With MACE-MPA-0+D3(BJ) (machine-learned potential), we obtain for orthorhombic Bi4Pt4Zr2Hf in Ama2, No. 40 a GH of 38.18 GPa, a polycrystalline Young's modulus (Hill) of 102.7 GPa, a highest phonon frequency at q = 0 for the cell used in the calculation of 190.8 cm-1, an energy per atom referenced to the I-42m atomic arrangement of 8.269 meV/atom, a Poisson's ratio (Voigt–Reuss–Hill average) of 0.345 and a polycrystalline longitudinal sound velocity of 3.631 km s⁻¹.
With DFT (r2SCAN), we obtain for rhombohedral HfAl2BaO6 in R-3, No. 148 a GH of 56.39 GPa, a polycrystalline Young's modulus (Hill) of 145.9 GPa, an elastic constant C11 of 286.9 GPa, an elastic constant C12 of 87.17 GPa and an elastic constant C13 of 38.99 GPa.
Calculations on ZrTi3B2 in P-1 with PET-OMat-S (machine-learned potential) yield a GH of 77.91 GPa, a polycrystalline Young's modulus (Hill) of 196.0 GPa, a highest phonon frequency at q = 0 for the cell used in the calculation of 730.6 cm-1, an energy per atom referenced to the Cm atomic arrangement of -28.67 meV/atom, a Poisson's ratio (Voigt–Reuss–Hill average) of 0.258 and a polycrystalline longitudinal sound velocity of 6.870 km s⁻¹.
With PET-OMat-S (machine-learned potential), we obtain for monoclinic Ni3Ru3Ge2Si2 in Cm, No. 8 a GH of 54.09 GPa, a polycrystalline Young's modulus (Hill) of 145.9 GPa, a Poisson's ratio (Voigt–Reuss–Hill average) of 0.348, a polycrystalline longitudinal sound velocity of 5.379 km s⁻¹, a shear sound speed (polycrystalline) of 2.594 km s⁻¹ and a Debye temperature derived from elastic moduli of 359.7 K.